DFT results

1. wurtzite ZnO in P63mc, Li on Zn's site next to Li on Zn's site, charge -1, spin 1/2, about C1 symmetry, nucleus: Li with 3 O at 1.88 to 1.90 Å, part of the defect, 2.49 Å from the atom with the most spin: HSE06 hybrid DFT a_iso(⁷Li) -2.89 MHz, axial component b of the ⁷Li hyperfine tensor (A∥ = A_iso + 2b) 2.21 MHz, ⁷Li quadrupolar coupling constant C_Q -0.39 MHz, asymmetry parameter η 0.12, atomic spin population (Voronoi partitioning) 0.008 electrons
2. monoclinic gallium oxide, Li_Ga center, charge +1, spin 3/2, on the Ga site with 4 O at a mean 1.84 Å, about Cs symmetry, nucleus: Li with 4 O at 1.81 to 1.93 Å, part of the defect, 1.93 Å from the atom with the most spin: HSE06 hybrid DFT (remark: the ground state is unsure) a_iso(⁷Li) -3.35 MHz, axial component b of the ⁷Li hyperfine tensor (A∥ = A_iso + 2b) -0.65 MHz, ⁷Li quadrupolar coupling constant C_Q 0.19 MHz, atomic spin population (Voronoi partitioning) -0.008 electrons, N_s↑ − N_s↓ in the atom's PAW sphere -0.001 electrons, site-projected net spin of p character (PAW sphere) -0.003 electrons
3. B1 magnesium oxide, Li_Mg-Li_Mg associate, charge 0, spin 1, about D2h symmetry, nucleus: Li with 4 O at 1.99 to 2.12 Å, part of the defect, 2.38 Å from the atom with the most spin, mean of 2 alike: r2SCAN on HSE06 geometries (remark: HSE06, which gave the structure, may spread the hole too far) a_iso(⁷Li) -2.99 MHz, axial component b of the ⁷Li hyperfine tensor (A∥ = A_iso + 2b) -0.49 MHz, ⁷Li quadrupolar coupling constant C_Q -0.06 MHz, atomic spin population (Voronoi partitioning) -0.002 electrons
4. wurtzite gallium nitride, Fe_Ga-Li_Ga associate, charge +1, spin 3, about Cs symmetry, nucleus: Li with 4 N at 1.97 to 2.20 Å, part of the defect, 3.09 Å from the atom with the most spin: r2SCAN on HSE06 geometries (remark: may be spin-contaminated) a_iso(⁷Li) -0.86 MHz, axial component b of the ⁷Li hyperfine tensor (A∥ = A_iso + 2b) -0.32 MHz, ⁷Li quadrupolar coupling constant C_Q 0.22 MHz, atomic spin population (Voronoi partitioning) 0.057 electrons
5. w-aluminum nitride, Li_Al-O_N associate, charge +1, spin 1, about Cs symmetry, nucleus: Li with 1 O at 1.94 Å and 3 N at 1.98 to 2.17 Å, part of the defect, 2.17 Å from the atom with the most spin: PBEsol on HSE06 geometries a_iso(⁷Li) -5.47 MHz, axial component b of the ⁷Li hyperfine tensor (A∥ = A_iso + 2b) -1.21 MHz, ⁷Li quadrupolar coupling constant C_Q 0.13 MHz, atomic spin population (Voronoi partitioning) 0.068 electrons